## Sr2Pt3Zn6 in P-62m, (10-10) surface, 6.7 Å film
GGA-PBEsol results
work function φ: 3.31 eV

## SrMgZnGe$_{2}$(100) surface in I$\bar{4}$m2, #119, 6.6 Å film
HSE06 results
work function φ: 3.82 eV